First-principles data

1. SiO2(0001) (α-quartz, 9.7 geminal silanols/nm²), C atom (bonded to 3 H and Al; one of 2 alike) of intact adsorbed AlMe2Cl, surface concentration Γ = 0.70 nm⁻²: PBEsol ΔSCF on r²SCAN+rVV10 geometries (remark: not checked against measurements) core-level C 1s binding-energy shift (relative to C bonded to 3 H and Al in gaseous AlMe2Cl) -1.39 eV